Q: What does scalar-relativistic MP2 give for an isolated pair of neutral Br and W atoms (lowest electronic state found, spin-unrestricted) (remark: unlike r2SCAN's)?
A: The N↑ − N↓ at 1.8 Å separation is 3.